{"formula": "Be9(SeO5)(SeO4)8", "sg": "P1", "xc": "HSE06 hybrid DFT", "computed least direct gap [eV]": 4.93, "computed band gap with spin-orbit coupling [eV]": 4.93, "density [g/cm³]": 3.12, "energy above competing phases [meV/atom]": 43}